DFT results

NH on Te's site in free-standing monolayer 2H-MoTe2 was studied in r2SCAN+rVV10 + SOC (remark: such values missed their lab check), where its acceptor level (0/-) above E_v equals 1.26 eV, its acceptor level (0/-) below E_c equals -0.22 eV and its (0/-1) charge transition level relative to the vacuum level equals -3.69 eV.

A substitutional copper dopant (Cu_Ge) in Ge (in its lowest form at each charge) was studied in r²SCAN (remark: the spin is unsure), where its acceptor level (0/-) above E_v equals 0.04 eV, its dε(0/-1)/dP, referenced to the VBM equals -4 meV/GPa and its pressure dependence of the (0/-1) level depth below E_C, d(E_C − E_T)/dP equals 50 meV/GPa. In experiments on Ge (Fd-3m), the defect level above the valence band is 0.33 eV (for Cu, acceptor, deep level).

Within HSE, As on Si's site next to interstitial N in diamond cubic Si (Fd-3m) (in its lowest form at each charge) (remark: the pair may not be bound) is found to have a transition level (2+/0) above E_v of 0.17 eV, a dε(+2/0)/dP, referenced to the VBM of 7 meV/GPa and a pressure dependence of the (+2/0) level depth below E_C, d(E_C − E_T)/dP of -25 meV/GPa.

Interstitial cobalt (Coᵢ) in C (Fd-3m, No. 227) was studied in r2SCAN with HSE06 band edges (remark: a lower state may be missing; less sure for a partly filled d or f shell; the host's gap may be too narrow), where its donor level (+/0) above E_v equals 1.71 eV, its donor level (+/0) below E_c equals 3.59 eV, its acceptor level (0/-) above E_v equals 3.06 eV and its acceptor level (0/-) below E_c equals 2.24 eV.

Within HSE, an antimony-for-selenium substitution (Sb_Se) in hexagonal CdSe (remark: spin-orbit coupling matters here, and is left out; not checked against measurements) is found to have a transition level (3+/0) above E_v of 0.31 eV, a transition level (3+/0) below E_c of 1.28 eV, an acceptor level (0/-) above E_v of 0.91 eV and an acceptor level (0/-) below E_c of 0.67 eV.

Within r2SCAN with HSE06 band edges + a polaron self-interaction correction, a strontium-for-aluminum substitution (Sr_Al) in AlAs (remark: may be too deep; a charge may not be stable; this method missed its lab check) is found to have an acceptor level (0/-) above E_v of 0.89 eV and an acceptor level (0/-) below E_c of 1.20 eV.

Within PBEsol on r2SCAN geometries, an Mo atom inserted into amorphous HfAl₂O₅ (mean over cells' lowest sites) (remark: not checked against measurements; a learned potential made the glass; this method may prefer other sites) is found to have a transition level (2+/0) above E_v of 2.66 eV.

Within HSE, a barium-for-zirconium substitution (Ba_Zr) in monoclinic O₂Zr (remark: a charge may not be stable; the host's gap may be too narrow) is found to have an acceptor level (0/-) above E_v of 1.39 eV, an acceptor level (0/-) below E_c of 3.87 eV, a double acceptor level (-/2-) above E_v of 1.48 eV and a double acceptor level (-/2-) below E_c of 3.79 eV.

A copper-for-hafnium substitution (Cu_Hf) in ordered Hf₀.₅Zr₀.₅O₂ (Pc, No. 7) (net spin 1 μB at charge -2 and 0 μB at charge -3) was studied in HSE, where its triple acceptor level (2-/3-) above E_v equals 3.96 eV and its triple acceptor level (2-/3-) below E_c equals 1.66 eV.

Within r2SCAN+rVV10, O_Te in free-standing monolayer GaTe (remark: depends on the cell's size; such values missed their lab check) is found to have an acceptor level (0/-) above E_v of 1.93 eV, an acceptor level (0/-) below E_c of -0.09 eV and a (0/-1) charge transition level relative to the vacuum level of -3.60 eV.

Within HSE06 + a hydrogenic model with r2SCAN's band mass, a copper-for-bismuth substitution (Cu_Bi) in rhombohedral Bi₂Te₃ (remark: spin-orbit coupling matters here, and is left out; less sure for a partly filled d or f shell; this method missed its lab check) is found to have an acceptor level (0/-) above E_v of 0.00 eV, an acceptor level (0/-) below E_c of 0.83 eV, a double acceptor level (-/2-) above E_v of 0.00 eV and a double acceptor level (-/2-) below E_c of 0.83 eV.

Within DD-RSH-CAM, W on Ga's site in ZnInGaO4 (R3m) (remark: spin-orbit coupling matters here, and is left out; less sure for a partly filled d or f shell; the host's gap may be too wide) is found to have a triple donor level (3+/2+) above E_v of 2.96 eV, a triple donor level (3+/2+) below E_c of 1.50 eV, a double donor level (2+/+) above E_v of 3.82 eV and a double donor level (2+/+) below E_c of 0.65 eV.